| Compound | Space group | Functional | Theoretical smallest direct gap [eV] |
|---|---|---|---|
| orthorhombic ordered InTe0.5Se0.5 | Fmmm, #69 | evGW0@r2SCAN | 0.617 |